{"formula": "CaBa2Te3", "sg": "#164", "case": "(10-10) face, terminated by BaTe over CaTe", "xc": "r2SCAN+rVV10", "energy of filled surface states above the top of the valence band [eV]": 0.61, "half the trace of the surface stress tensor (tensile positive) [N/m]": 0.4}
{"formula": "hexagonal elpasolite CrNaCs2F6", "case": "(11-20) face, terminated by 2 F over Cs2NaCrF2", "xc": "r2SCAN+U", "energy of filled surface states above the top of the valence band [eV]": 0.71, "half the trace of the surface stress tensor (tensile positive) [N/m]": 0.0}
{"formula": "AuKS5", "sg": "#72", "case": "(010) face, terminated by S over 2 S and AuS2", "xc": "r2SCAN", "energy of filled surface states above the top of the valence band [eV]": 0.13, "half the trace of the surface stress tensor (tensile positive) [N/m]": 0.1}
{"formula": "Y3VO8H3", "sg": "#11", "case": "(001) face, terminated by 2 O over 3 H", "xc": "r2SCAN+U", "energy of filled surface states above the top of the valence band [eV]": 0.15, "unoccupied surface-state position below the conduction band edge [eV]": 0.11, "half the trace of the surface stress tensor (tensile positive) [N/m]": 2.2}